Calculated properties

Compound & Space group & Method & low-frequency dielectric constant & measured \\
\hline
In2Se3 (indium(III) selenide) & Imm2 & r²SCAN and r²SCAN+rVV10 & 12.0 & In2Se3 (phase not stated): static permittivity = 16.68 \\
Bi1 Cu1 O2 & P21/m & r²SCAN and r²SCAN+rVV10 & 25.4 & - \\
Au1 La3 S7 Si1 & P63 & r2SCAN & 15.2 & - \\
hexagonal Na3P & P63/mmc & r2SCAN & 12.3 & - \\
Ca2 N2 Zn1 & I4/mmm & r2SCAN & 14.0 & - \\
Ag1 Al4 In1 Se8 & C2 & r²SCAN and r²SCAN+rVV10 & 8.8 & - \\
Ag2 Hg1 Se2 Si1 Te2 & C2 & r²SCAN and r²SCAN+rVV10 & 16.0 & - \\
ordered PbZr0.2Ti0.8O3 & Cmm2 & r2SCAN & 58.3 & PbZr0.2Ti0.8O3 (alloy, P4mm): static permittivity = 319 (film, at 1 kHz, random orientation) \\
O6 Pd1 Sr4 & R-3c & r2SCAN & 14.6 & - \\
Ga2 S2 Se2 Zn1 & C2 & r2SCAN & 9.2 & - \\
β-zinc oxalate & - & r2SCAN & 14.4 & - \\
O6 Sr2 W1 Y1 & P21/c & PBEsol+U & 23.1 & - \\